First-principles data

| compound | case | theory | remark | result |
|---|---|---|---|---|
| rock salt-type ZnO:Mg (4.17% of cations) | cell and ions relaxed to zero stress, single Zn46Mg2O48 SQS cell | HSE06 on r2SCAN+rVV10 geometries | this method missed its lab check | theoretical band gap (counting any defect levels) 2.93 eV |
| (31-40) 180° domain wall in wurtzite GaN | an IDB* broken by a kink at every 3.5 cells, which steps forward by shifting these kinks along, with both directions across the polar axis strained by -4% | r2SCAN+rVV10 | not checked against measurements; small changes of the gap are unreliable | theoretical band gap (of a single domain, on the supercell's k-mesh) 2.43 eV; theoretical band gap (with the walls, on the supercell's k-mesh) 2.53 eV; valence band maximum relative to that of a single domain -0.02 eV; CBM shift with respect to the single domain 0.08 eV |
| polar orthorhombic (Pca21) HfO2 with C on 6.25% of the cation sites | stress-free, one quasi-random Hf30C2O64 cell, uniform polarization reversal with oxygen crossing the cation planes, through Pbcm | HSE06 on r2SCAN+rVV10 geometries | - | theoretical band gap (at the transition state) 5.14 eV |
| t-ZrO2 (P42/nmc) | at zero stress | HSE06 | - | theoretical band gap 5.74 eV |